DFT results

compound  symmetry  method  bulk modulus B_0 [GPa]
MoFeSr₄O₈  C2/m  r2SCAN+U  133
Cr₂MgGe₄O₁₂  C2  r2SCAN+U  120
Sr2Pd6BP  R-3m  r²SCAN  112
Ag2NiCr3Se8  R-3m  r²SCAN  74